Simulation summary

Q: What does PBEsol ΔSCF on r2SCAN+rVV10 geometries give for an O atom (in CO; bonded to C) of the adsorbed product of the step CoCp(CO)2 → Co(C5H5)(CO)* + CO* on clean (100) surface of TiN (surface coverage 0.86 nm⁻²) (remark: its lab check passed, but had no case like this; the product may have lower forms)?
A: The O 1s BE (vs. E_F, one-point calibration to experiment) is 533.07 eV.

Q: What does B3LYP-D4/C-PCM give for the second intermediate in the aqueous cleavage of the Si-O bond of SiF3-OGa(OH)2(H2O) (a cluster model of a silicate of Ga) by water (3 further explicit waters, in pure water, associative path; at this point: adduct)?
A: The Si–O distance to the leaving group is 1.714 angstrom.